| formula | space group | case | functional | remark | result |
|---|---|---|---|---|---|
| ReMoB₂ | No. 38 | with the lattice vectors of ReCrB₂ | r²SCAN+rVV10 | - | density of states within about 0.2 eV of the Fermi energy 0.366 states/eV per atom; mean Fermi speed 7.230 10⁵ m/s |
| LuCuS₂ | No. 113 | - | r2SCAN meta-GGA | - | formation energy per atom -1.55 eV per atom |
| Mg₂HgZnTe₃Se | No. 6 | - | DFT (PBEsol) | - | calculated VBM–CBM gap 0.80 eV |
| ZrGeO₄ | No. 141 | - | DSH | - | calculated VBM–CBM gap 7.66 eV |
| Y₂In₂Se₅S | No. 8 | -1.5% [001] uniaxial strain | DD-RSH-CAM | - | calculated VBM–CBM gap 1.50 eV |
| Ta₂PtPd | No. 38 | - | HISS | - | average volume per atom 16.3 Å3/atom |
| Ti₄CN₃ | No. 65 | - | TPSS | - | density of states within about 0.2 eV of the Fermi energy 0.364 states/eV per atom |
| Pt4SiGe3 | Pmm2 | - | SevenNet-l3i5 (machine-learned potential) | doubtful: it relaxed to a cell whose proportions differ from the given one's by over 8%; without LO-TO splitting | highest Γ-point phonon frequency 270 cm^-1 |